Simulation summary

With r²SCAN, we obtain for HfO2 (hafnium oxide) (space group Pbca) (face: (4 1 1)) an area fraction of {411} facets in the Wulff shape of 64 %.